Computed values

| crystal | space group | theory | remark | formation energy [eV per atom] |
|---|---|---|---|---|
| BaAuNiAs2 | I-4m2 | GGA-PBEsol | - | -0.52 |
| La4Y2O9 | P3m1 | rev-vdW-DF2 | doubtful: it includes the strain energy of another functional's geometry | -3.68 |
| In3B2As5 | R3m | SevenNet-l3i5 (machine-learned potential) | - | 0.16 |
| VPd2Pt | P4/mmm | r²SCAN | - | -0.37 |
| InAlAsSb | P-4m2 | PET-MAD-S 1.6 (machine-learned potential) | - | -0.33 |
| WMo2SSe5 | Cm | BEEF-vdW | - | -0.64 |
| Zr4InAl | P-6m2 | HSE | doubtful: it includes the strain energy of another functional's geometry | -0.35 |
| Rh2CuAl | P4/mmm | r²SCAN+SOC | - | -0.56 |